Computed values

At the r²SCAN level, the (010) surface of SrCrO4 (P21/c) (ending in half a plane of O over O, SrCrO, O, O, SrCrO, O, 2 O and O) shows an outer atoms move out from slab middle (O) of -0.07 Å.

At the HSE level, migration of the Sb interstitial in rhombohedral lanthanum aluminate (3+ charge state) shows a migration barrier (in all three dimensions) of 1.75 eV.

According to r²SCAN, the (001) surface of tetragonal La₂PtO₂ (lanthanum platinum oxide) (I4/mmm) (terminated by a half layer of Pt, with La beneath, from the bulk band edges) has an electron affinity of 3.54 eV.

According to HSE, a B substitutional on Si next to a Be substitutional on Si in 4H-silicon carbide has a binding energy (positive if they attract) (Fermi level at the valence band's top) of 0.67 eV, a binding energy (positive if they attract) (Fermi level at mid-gap) of -0.55 eV, a binding energy (positive if they attract) (Fermi level at the conduction band's bottom) of -1.00 eV and a binding energy (positive if they attract) (between neutral defects) of 0.67 eV.